rocksalt tantalum(IV) carbide (space group Fm-3m, No. 225), neutral Vac_{C} center, supercell size: 32 atoms, chemical potential limit: C-rich | DFT-PBEsol (remark: doubtful) | E_f 0.7 eV
Bi3AsTe3 (space group P2_1/m, No. 11), (010) surface plane, 4.3 Å thick | PET-OMAD-S (machine-learned potential) | surface energy σ 0.2 J/m²
AgAlO2 (space group P63/mmc), (10-10) surface, 12.5 Å film | r2SCAN+SOC | conduction band minimum below the vacuum level 3.8 eV
Ba2Pt3Zn6 (space group P-62m, No. 189), (10-10) surface plane, 20.3 Å thick | DFT-r2SCAN | near-Fermi-level density of states (DOS, window half-width ≈ 0.2 eV) 0.413 states/eV per atom
MgZn2O3 (space group P-3m1, No. 164), neutral Vac_{Mg} center, 48 atoms per supercell | DFT-r2SCAN | calculated HOMO-LUMO gap 0.000 eV
NbIr2Cu, (100)-cut slab, ~8 Å thick ({110} of the parent tetragonal lattice) | DFT-HSE06 | near-Fermi-level density of states (DOS, window half-width ≈ 0.2 eV) 0.548 states/eV per atom
Ni8ZnSi2 (space group Immm, No. 71) | DFT-HSE06 | near-Fermi-level density of states (DOS, window half-width ≈ 0.4 eV) 0.387 states/eV per atom
AgCu2SbTe4 (space group I-42m, No. 121) | DFT-PBEsol | near-Fermi-level density of states (DOS, window half-width ≈ 0.4 eV) 0.361 states/eV per atom